- NiFe₇ (space group Pmmm), -2.25% biaxial strain in the (001) plane: HSE06 theoretical VBM–CBM gap 0.00 eV
- L10 PtFe: SCAN theoretical VBM–CBM gap 0.00 eV
- PbGe₂F₆ (space group C2/m): OFR2 theoretical VBM–CBM gap 3.27 eV
- Hg₂BeSeTe₂ (space group Imm2): mBJ theoretical VBM–CBM gap 0.75 eV
- AlB3NP3 (space group Pm): HSE06 theoretical VBM–CBM gap 0.00 eV
- C₄H₄Cl₂ (space group P-1): GW (G0W0@HSE06) theoretical VBM–CBM gap 5.73 eV
- Cr₁₀W (space group C2/m), -0.5% biaxial strain in the (010) plane: PBEsol theoretical VBM–CBM gap 0.00 eV
- SnCo₂Pt₅ (space group I4/mmm), on the lattice of Ni5Co2Sn: HSE06 theoretical VBM–CBM gap 0.00 eV
- Al₃AgTi (space group P3m1), at 15 GPa: r2SCAN theoretical VBM–CBM gap 0.00 eV
- NdMg2La (space group Fm-3m): LDA (remark: not the ground state) theoretical VBM–CBM gap 0.00 eV
- antiferroelectric ZrPbO₃: DD-PBE0 theoretical VBM–CBM gap 4.10 eV
- Cu2HgSnTe4 (space group I-4): HSE06 theoretical VBM–CBM gap 0.33 eV
- SnSiO₃ (space group Cmcm): HSE06 theoretical VBM–CBM gap 0.46 eV
- CN (space group Pnnm), at 16 GPa: HSE06 (remark: doubtful: the k-points may have missed a band edge, or a crossing of bands) theoretical VBM–CBM gap 5.58 eV
- BiPt₂BaSb (space group P2₁/m), on the lattice of BaAu2BiSb: N12 theoretical VBM–CBM gap 0.00 eV
- Al₂AgNi₆ (space group Fmmm), on the lattice of Pd6AgAl2: HSE06 theoretical VBM–CBM gap 0.00 eV
- WVNbTaTe₈ (space group Cm): optB88-vdW theoretical VBM–CBM gap 0.00 eV
- HfGeO₄ (space group I4₁/amd): HSE06 theoretical VBM–CBM gap 6.29 eV
- LiYBaTe₃ (space group P2₁/m), on the lattice of BaYLiSe3: HSE06 theoretical VBM–CBM gap 0.91 eV
- YAgCuSn (space group F-43m): HSE06 theoretical VBM–CBM gap 0.00 eV
- CFN (space group Imm2), at 3 GPa: r2SCAN+D3(BJ) theoretical VBM–CBM gap 6.15 eV
- K₂Ge₂F₄ICl (space group Pm): PBEsol theoretical VBM–CBM gap 2.57 eV
- InGa₂As₂Sb (space group P3m1): LDA theoretical VBM–CBM gap 0.00 eV
- BaSr3O8 (space group Pmm2), +3.38% shear strain between [001] and [100]: HSE06 theoretical VBM–CBM gap 4.14 eV
- Nb₃TiCN₃ (space group R3m): PBEsol theoretical VBM–CBM gap 0.00 eV
- Al₂CuO₄ (space group Fd-3m): HSE12 (remark: doubtful: the run may have ended in a false, metastable or unconverged electronic or spin state) theoretical VBM–CBM gap 0.00 eV
- Sc₄Sb₂Se₉ (space group Cm): HSE06+D3(BJ) theoretical VBM–CBM gap 1.38 eV
- InAgTe₂ (space group Amm2): HSE06 theoretical VBM–CBM gap 0.00 eV [experimental value: InAgTe2 (I-42d): band gap = 1.0 eV (approximate)]
- Cd4SeSPo2 (space group Ama2): LDA theoretical VBM–CBM gap 0.00 eV
- In₂Si₂O₇ (space group P2₁/m), +1.5% uniaxial strain along [100]: TPSSh theoretical VBM–CBM gap 3.49 eV
- Ga₃Np (space group P4/mmm), +2.25% uniaxial strain along [110], other dimensions held: HSEsol (remark: not the ground state) theoretical VBM–CBM gap 0.00 eV
- Al₈Pt₂Rh₃Ir₃ (space group Fmm2), Fmm2 order with 43% unlike pairs: LDA+SOC theoretical VBM–CBM gap 0.00 eV